Calculated properties

## 2H-CdS (P6₃mc) with In substituting for 1.39% of the Cd, 2.8×10²⁰ cm⁻³, charge-neutral periodic doping, cell fixed to the undoped r2SCAN+rVV10 lattice, dopant site symmetry 3m
DFT (r2SCAN) results
remark: not checked against measurements
mean bond distance between the indium atom and its first neighbours: 2.492 angstrom
distance from In to its closest neighboring atom: 2.491 angstrom
max. In NN distance: 2.495 angstrom
In off-center displacement: 0.00 angstrom
mean radius R_1 of the replaced atom's first coordination shell in the dopant-free host: 2.534 angstrom

## 4H-silicon carbide in P63mc, B-Sc pair (B_{C}–Sc_{Si}), 4H polytype, charge -1, spin 1/2, on the hexagonal site of C and the quasi-cubic site of Si, about Cs symmetry, nucleus: Sc with 3 C at 2.11 to 2.15 Å and 1 B at 2.15 Å, part of the defect, 2.15 Å from the atom with the most spin
r²SCAN on HSE06 geometries results
integrated spin magnetization in the atom's Voronoi volume: 0.208 electrons

## tantalum arsenide in I41md, unsupported (001) film with a thickness of 0.59 nm, made, asymmetric slab of 4 atomic layers, ordered F adlayer (8.4 atoms/nm²) on the Ta-terminated top surface, 300 K, transport along the lower-conductivity in-plane <100> direction
DFT (r2SCAN) results
remark: not checked against measurements
conductance per unit width in the ballistic limit: 2.74 G₀/nm
ballistic conductance normalised to cross-sectional area: 0.363 ×10¹⁵ S/m²
ballistic conductance per area normalized to the bulk value: 8.89
conductivity relative to bulk at the same constant relaxation time: 5.34

## tungsten (110) surface, bare before adsorption, with 7.1 × 10¹⁴ S atoms/cm² adsorbed, reaction H2S(g) → S(surface) + H2(g), A = 0.85 nm² per surface cell
rev-vdW-DF2//r²SCAN+rVV10 results
remark: r2SCAN+rVV10 missed its lab check
average reaction energy from zero to this coverage: -2.91 eV

## wurtzite aluminum nitride, Ga-Hf pair (Ga_{Al}–Hf_{Al}), charge 0, spin 1/2, about C1 symmetry, nucleus: Al with 4 N at 1.90 to 1.92 Å, 2.97 Å from the atom with the most spin
PBEsol on HSE06 geometries results
remark: the isotropic part lacks core polarization
a_iso(²⁷Al): 22.0 MHz
b(²⁷Al) = (A_∥ − A_iso)/2: 7.08 MHz

## thermal ALD of CoSi2 on Co/Si-terminated CoSi2(110) from Co(Me-amd)2, then Si2H6, doses: 10 Pa for 2 s then 100 Pa for 10 s, with 5 s purges, Me-amd: N,N'-dimethylacetamidinate
a mean-field microkinetic model on optB88-vdW//rev-vdW-DF2 (worse than guessing on published processes) results
remark: this model missed its lab check; the model has no sink for the precursor's carbon, so any that stays limits growth; no growth of CoSi2, with solid C favoured; that may be false, as this functional puts deposition too far uphill
net Co GPC at 100 °C: 0.0062 atoms/nm²
net Si GPC at 100 °C: 0.012 atoms/nm²
net Co GPC at 200 °C: 0.00 atoms/nm²
net Si GPC at 200 °C: 0.00 atoms/nm²
net Co GPC at 300 °C: 0.018 atoms/nm²
net Si GPC at 300 °C: 0.036 atoms/nm²

## clean GaN(10-10), surface Ga atom (bonded to 3 N, and to N of the adsorbate; level with the adsorbate-free surface's top heavy atom; one of 2 alike) beside the adsorbed product of the step N2H4 → NHNH2* + H* (N2H4 dissociates at a bond to H), coverage 1.01 × 10¹⁴ cm⁻²
HSE06 ΔSCF on r²SCAN+rVV10 geometries results
remark: its lab check passed, but had no case like this; the product may have lower forms
XPS chemical shift of Ga 2p3/2 from the substrate component: 0.27 eV

## unmodified aluminum (111), ordered monolayer of the carboxylic acid C5H10O2 (R-COOH → RCOO* + ½ H2, R = butyl), grafting density 4.15 molecules/nm², 2 per simulation cell
rev-vdW-DF2 results
remark: this kind of calculation missed its lab check; such tilts were far too large
average tilt of the tails away from the perpendicular to the surface: 46 deg

## corundum (alumina), Sc atom occupying an Al lattice site (Sc_{Al}), charge -1, spin 1/2, about C1 symmetry, nucleus: O with 3 Al at 1.81 to 1.95 Å and 1 Sc at 2.19 Å, 2.19 Å from the atom with the most spin, the highest in isotropic coupling's size of 3 such
hybrid DFT (HSE06) results
atomic p spin population ρ_p (PAW sphere): 0.003 electrons

## dissociation of adsorbed IrH(PF3)4 into adsorbed Ir(PF3)4 and H on CO-precovered Ir(111) (5.6 CO per nm²), lateral cell area: 1.61 nm²
harmonic transition-state theory on rev-vdW-DF2 results
remark: this method missed its lab check on clean surfaces' barriers; the barrier may be too high, as the path starts above the reactants' lowest state; may be too fast, as any rise to the separated fragments isn't counted
decadic logarithm of the reactive sticking coefficient at 300 °C in the absence of blocking by the layer: -11.7

## hydroxylated monoclinic HfO2(-111), with 2.3 terminal OH and 2.3 bridging OH per nm², then modified (OH replaced by F: 4.6 per nm²), recoil ejection of Hf from the surface, kick along the outward normal to the Hf atom, which has 5 Hf-O and 2 Hf-F bonds to the surface and lies 1.19 Å below the highest atom, 1.31 nm² cell at 0 K, one trajectory after a recoil of 22.85 eV, the departing fragment being the kicked atoms with any ligands that hung on them, less any that have broken away
r²SCAN molecular dynamics results
inward force on the departing fragment at 10.35 fs: 6.18 eV/Å
inward force on the departing fragment at 22.14 fs: 7.97 eV/Å
inward force on the departing fragment at 35.44 fs: 8.23 eV/Å
inward force on the departing fragment at 48.32 fs: 8.53 eV/Å
inward force on the departing fragment at 67.9 fs: 7.77 eV/Å
inward force on the departing fragment at 95.57 fs: 2.30 eV/Å

## quartz-type germanium dioxide, F-vacancy pair (F_{O}–V_{Ge}), charge -3, atom: O with 2 Ge at 1.75 to 1.90 Å, part of the defect
r²SCAN ΔSCF results
remark: such values missed their lab check
final-state contribution to the O 1s core-level shift relative to the perfect crystal: -0.23 eV

## amorphous oxide of In and Zn in the atomic ratio 1:3, O atom (bonded to 2 In and 2 Zn; 3.15 Å from the defect) (the lower in coupling of 2 such) at an O vacancy holding one H (charge -1; as H on metal; the missing O was bonded to 2 In and 1 Zn; nearest metals Zn at 1.9 Å, In at 2.1 Å, In at 2.2 Å, Zn at 2.6 Å and Zn at 2.9 Å)
HSE06 on r²SCAN geometries results
remark: such values missed their lab check; a learned potential made the glass; it may ionize in a larger cell; metals trap two of the electrons, and in HSE06 such forms are almost never as stable as charge +1
¹⁷O quadrupole coupling constant (C_Q): 1.98 MHz

## zinc-blende ZnSe in F-43m, Cl on Se's site next to interstitial H, charge 0, C2v symmetry, local vibrational mode: the highest of 4, an asymmetric Zn-H-Zn stretch
RPBE at r²SCAN's lattice results
remark: rough, as the stretch pulls hard on its neighbours
ω_harm (64-site cell, 1 k-point): 1608 cm-1

## dissociation of adsorbed HCOOH into adsorbed CHOH and O on the Ru(0001) surface precovered with 1.9 MeCp ligands per nm², lateral cell area: 1.59 nm²
harmonic transition-state theory on r²SCAN+rVV10//rev-vdW-DF2 results
remark: the same calculation in rev-vdW-DF2 missed its lab check on clean surfaces' barriers
log10 k_f(200 °C) in s⁻¹: 4.7
log10 k_f(300 °C) in s⁻¹: 6.0
log10 k_f(400 °C) in s⁻¹: 6.9

## SiH4 adsorbed on Si-terminated tetragonal WSi2(112) precovered with 9.6 CO per nm², 1.24 nm² cell
rev-vdW-DF2 results
remark: the surface itself rearranges; the layer rearranges into a lower form than its reference; the layer has a lower arrangement that the search missed; the search may have missed a lower arrangement of the layer; may include a further rebuilding of the surface; the layer is metastable
length of the longest Si-H bond within the adsorbed species: 1.52 angstrom